Calculations on Mo on W's site in W (Im-3m) with r²SCAN (remark: the same calculation in PBEsol missed its lab check) yield an isotropic elastic dipole (positive for lattice expansion) of -0.5 eV.
With DD-r²SCAN, we obtain for interstitial cadmium in Si (most favourable atomic arrangement for each defect charge) an elastic dipole P at charge +2, Fermi level at the valence band maximum, with P_ij = P δ_ij (positive for expansion of the host) of 11.9 eV.
With GGA-PBEsol, we obtain for indium substituting for silicon in fluorite-type NiSi2 (remark: not checked against measurements) an isotropic elastic dipole (positive for lattice expansion) of 8.4 eV.
With HSE, we obtain for interstitial vanadium in Ge (at the global minimum of its migration energy profile) (remark: the same calculation in r2SCAN missed its lab check) an elastic dipole P at charge +2, Fermi level at the valence band maximum, with P_ij = P δ_ij (positive for expansion of the host) of 6.4 eV.
With GGA-PBEsol, we obtain for rhodium substituting for titanium in rock salt TiC (remark: not checked against measurements) an isotropic elastic dipole (positive for lattice expansion) of -0.8 eV.
With HSE, we obtain for interstitial Li in BN (F-43m) (in the lowest form on its migration path) (remark: not checked against measurements) an elastic dipole P at charge +1, Fermi level at the valence band maximum, with P_ij = P δ_ij (positive for expansion of the host) of 14.3 eV.
With r²SCAN, we obtain for zinc substituting for gallium in GaP (most favourable atomic arrangement for each defect charge) (remark: not checked against measurements) an elastic dipole P at charge -1, Fermi level at the valence band maximum, with P_ij = P δ_ij (positive for expansion of the host) of -0.7 eV.
With GGA-PBEsol, we obtain for antimony substituting for tantalum in B1 TaC (remark: not checked against measurements) an isotropic elastic dipole (positive for lattice expansion) of 11.0 eV.